Simulation summary

Zr4Ga3Si4 (space group Cmcm) was studied in r2SCAN, where its theoretical density equals 5.95 g/cm^3, its energy above the lowest-energy combination of other phases equals 46 meV per atom, its cohesive energy per atom equals 5.22 eV atom⁻¹ and its Fermi-level density of states equals 0.32 per eV per atom.
Bi2Re2O9 (space group Pbcn, #60) was studied in r2SCAN, where its theoretical density equals 9.08 g/cm^3, its energy above the lowest-energy combination of other phases equals -2 meV per atom, its cohesive energy per atom equals 5.10 eV atom⁻¹ and its Fermi-level density of states equals 0.16 per eV per atom.
Sr2Pt5B2 (space group P4/mmm, #123) was studied in LDA, where its theoretical density equals 12.73 g/cm^3, its energy above the lowest-energy combination of other phases equals 199 meV per atom and its Fermi-level density of states equals 0.32 per eV per atom.
AlW3N6 (space group P63/mcm) was studied in r2SCAN, where its theoretical density equals 11.44 g/cm^3 and its cohesive energy per atom equals 6.32 eV atom⁻¹.
MgNiHg4 (space group Cmmm, #65) was studied in r2SCAN, where its theoretical density equals 12.05 g/cm^3, its energy above the lowest-energy combination of other phases equals 118 meV per atom, its cohesive energy per atom equals 1.33 eV atom⁻¹ and its Fermi-level density of states equals 0.47 per eV per atom.
Cs7Zn12InSe16 (space group P1) was studied in r2SCAN+rVV10, where its theoretical density equals 5.14 g/cm^3, its energy above the lowest-energy combination of other phases equals 22 meV per atom and its cohesive energy per atom equals 3.02 eV atom⁻¹.
Within PBEsol, CeSmN2 (space group R-3m) is found to have a theoretical density of 8.47 g/cm^3, an energy above the lowest-energy combination of other phases of 9 meV per atom and a Fermi-level density of states of 0.81 per eV per atom.
Within HSE06, Sr8Ca8Y7Ru8O45(BO3) (space group P1, #1) is found to have a theoretical density of 5.13 g/cm^3 and an energy above the lowest-energy combination of other phases of 35 meV per atom.
Within r2SCAN, KSc3As2Te2 (space group R-3m, #166) is found to have a theoretical density of 4.66 g/cm^3, an energy above the lowest-energy combination of other phases of 49 meV per atom, a cohesive energy per atom of 4.39 eV atom⁻¹ and a Fermi-level density of states of 0.11 per eV per atom.
Within r2SCAN, Ba2ScReO6 (space group Fm-3m, #225) is found to have a theoretical density of 7.35 g/cm^3, an energy above the lowest-energy combination of other phases of -39 meV per atom, a cohesive energy per atom of 6.22 eV atom⁻¹ and a Fermi-level density of states of 0.38 per eV per atom.
Within r2SCAN, Nb3Ag (space group Pm-3n) is found to have a theoretical density of 9.00 g/cm^3, an energy above the lowest-energy combination of other phases of 195 meV per atom, a cohesive energy per atom of 5.35 eV atom⁻¹ and a Fermi-level density of states of 1.20 per eV per atom.
CuPuOS (space group P4/nmm, #129) was studied in r2SCAN+rVV10, where its theoretical density equals 9.53 g/cm^3, its energy above the lowest-energy combination of other phases equals 47 meV per atom and its cohesive energy per atom equals 5.49 eV atom⁻¹.
ordered MgIn0.2Al1.8Te4 (space group I-4, #82) was studied in r2SCAN+rVV10, where its theoretical density equals 4.42 g/cm^3, its energy above the lowest-energy combination of other phases equals 0 meV per atom and its cohesive energy per atom equals 3.41 eV atom⁻¹.
Within r2SCAN, Ba3CrNb32O56 (space group P1) is found to have a theoretical density of 6.25 g/cm^3, an energy above the lowest-energy combination of other phases of 9 meV per atom and a cohesive energy per atom of 6.79 eV atom⁻¹.
ε-InSe was studied in rev-vdW-DF2, where its theoretical density equals 5.39 g/cm^3 and its energy above the lowest-energy combination of other phases equals -19 meV per atom. Experiment gives InSe (phase not stated) a density of 5.55 g/cm³.
BeAl2SiO6 (space group Pnma, #62) was studied in r2SCAN+rVV10, where its theoretical density equals 3.90 g/cm^3, its energy above the lowest-energy combination of other phases equals 68 meV per atom and its cohesive energy per atom equals 6.48 eV atom⁻¹.
Al4C3 (space group R-3c, #167) was studied in r2SCAN, where its theoretical density equals 2.87 g/cm^3, its energy above the lowest-energy combination of other phases equals 285 meV per atom and its cohesive energy per atom equals 5.25 eV atom⁻¹. Experimentally, Al4C3 (D71, R-3m) has a density of 2.95 g/cm³.
Cd7(BF4)2S6 (space group P-4, #81) was studied in r2SCAN+rVV10, where its theoretical density equals 4.34 g/cm^3, its energy above the lowest-energy combination of other phases equals 88 meV per atom and its cohesive energy per atom equals 3.81 eV atom⁻¹.
Within r2SCAN, BaTaReO3(PO4)2 (space group R3, #146) is found to have a theoretical density of 5.55 g/cm^3, a cohesive energy per atom of 6.06 eV atom⁻¹ and a Fermi-level density of states of 0.164 per eV per atom.
Within r2SCAN, MgSc6N7 (space group R-3) is found to have a theoretical density of 4.12 g/cm^3, an energy above the lowest-energy combination of other phases of 69 meV per atom, a cohesive energy per atom of 6.15 eV atom⁻¹ and a Fermi-level density of states of 0.23 per eV per atom.
AgS2 (space group Pbcm) was studied in r2SCAN+rVV10, where its theoretical density equals 4.19 g/cm^3, its energy above the lowest-energy combination of other phases equals 130 meV per atom, its cohesive energy per atom equals 3.07 eV atom⁻¹ and its Fermi-level density of states equals 0.41 per eV per atom.
NaGdZn6V16O48 (space group P1, #1) was studied in r2SCAN, where its theoretical density equals 4.40 g/cm^3, its energy above the lowest-energy combination of other phases equals 19 meV per atom and its cohesive energy per atom equals 5.55 eV atom⁻¹.
BaThSbS (space group P4/nmm) was studied in r2SCAN+rVV10, where its theoretical density equals 6.76 g/cm^3, its energy above the lowest-energy combination of other phases equals 18 meV per atom, its cohesive energy per atom equals 5.36 eV atom⁻¹ and its Fermi-level density of states equals 0.45 per eV per atom.
Within PBEsol, La11Se12S4 (space group P-4, #81) is found to have a theoretical density of 6.19 g/cm^3, an energy above the lowest-energy combination of other phases of 7 meV per atom and a Fermi-level density of states of 0.35 per eV per atom.